First-principles data

amorphous-phase Ga₂O₃, O atom (bonded to 4 Ga; 3.87 Å from the defect) at an O vacancy (charge +2; the missing O was bonded to 3 Ga; nearest metals Ga at 1.6 Å, Ga at 2.1 Å, Ga at 2.2 Å, Ga at 3.1 Å and Ga at 3.3 Å) / LAK on r²SCAN geometries (remark: such values missed their lab check; a learned potential made the glass; includes a lasting rearrangement of the glass) / oxygen-17 quadrupolar coupling C_Q: 3.56 MHz
amorphous Ga-Zn mixed oxide with a molar Ga-to-Zn ratio of 5:1, Ga atom (with a share of the trapped electrons; neighbours O at 1.85, 1.97 and 2.01 Å; nearest metal Ga at 2.51 Å; 1.44 Å from the defect) at an O vacancy (charge 0; the missing O was bonded to 3 Ga; nearest metals Ga at 1.3 Å, Ga at 1.4 Å, Ga at 3.0 Å, Ga at 3.2 Å and Ga at 3.5 Å) / HSE06 ΔSCF on r²SCAN geometries (remark: not checked against measurements; a learned potential made the glass; includes a lasting rearrangement of the glass) / Ga 2p XPS binding energy shift vs. the mean over Ga atoms in the defect-free film: -0.07 eV